Computed values

| Compound | Space group | Functional | Result |
|---|---|---|---|
| monoclinic C$_{6}$H$_{11}$N$_{3}$O$_{3}$ | P2$_{1}$ | r2SCAN+rVV10 | number of electrons in occupied 2p states per C atom 2.5; carbon 2p band centre (filled states only, valence band top at zero) -4.92 eV; number of electrons in occupied 1s states per H atom 0.6; hydrogen 1s band centre (filled states only, valence band top at zero) -5.24 eV; number of electrons in occupied 2p states per O atom 4.7; oxygen 2p band centre (filled states only, valence band top at zero) -2.72 eV |
| Ti3Pt5 | Ibam | r2SCAN | C44 94.5 GPa; C55 91.2 GPa; C66 49.9 GPa |
| tetragonal La$_{2}$Ni$_{3}$AlSn$_{4}$ | P-4m2 | r2SCAN | bandgap calculated with spin–orbit coupling (SOC) 0.00 eV |
| Cd2GeCl6 | P-31m | r2SCAN+rVV10 | EFG V$_{zz}$ (Cl) -2.77 ×10²¹ V/m²; asymmetry parameter of the electric field gradient at Cl 0.13; magnitude of C$_{Q}$(Cl) 5.48 MHz; highest NQR transition frequency for Cl 2.75 MHz |
| cubic CoMn$_{5}$S$_{8}$ | F-43m | r2SCAN | C11 80.2 GPa; C12 67.8 GPa; C44 41.1 GPa |
| monoclinic Sc$_{5}$TiP$_{6}$ | C2/m | r2SCAN | mean atomic volume 18.1 Å³ per atom |
| triclinic ZnNi$_{2}$O$_{4}$ | P1 | r2SCAN+U | electron effective mass m* 1.70 mₑ |
| BaLa3Se4 | Cmmm | r2SCAN+rVV10 | reflectance at a wavelength of 450 nm 6 %; reflectance at a wavelength of 550 nm 21 %; reflectance at a wavelength of 633 nm 23 %; reflectance at a wavelength of 650 nm 23 % |
| tetragonal Sr3HfRuO7 | I4mm | r2SCAN | net magnetic moment μ 0.18 μB per atom |
| Cs3SrNp2O9 | P3m1 | r2SCAN+U | average QTAIM charge of Cs 0.85 e; average QTAIM charge of Sr 1.66 e; average QTAIM charge of Np 2.85 e; average QTAIM charge of O -1.10 e |
| orthorhombic NaScZrO$_{4}$ | Pmc2$_{1}$ | r2SCAN | m*$_{h}$,b 1.0 mₑ; m*$_{h}$,a 4.0 mₑ; hole mass parallel to the c-axis 7.5 mₑ |
| hexagonal AuZn$_{15}$ | P-6m2 | r2SCAN | D(E$_{F}$) 0.16 per eV per atom |